Computed values

| Compound | System | Theory | Remark | Binding energy of the C 1s photoemission line (zero at the Fermi level, calibrated using one measured line) [eV] |
|---|---|---|---|---|
| pristine Ru(0001) | C atom (in C12H10Mo; bonded to H and 2 C, and to 2 Ru of the surface) of reacted Mo(C6H6)2 (split into C12H10Mo (on Ru) and 2 × H (on Ru)), surface coverage 0.99 nm⁻² | RPBE ΔSCF on r²SCAN+rVV10 geometries | its lab check passed, but had no case like this; other products may be lower | 284.75 |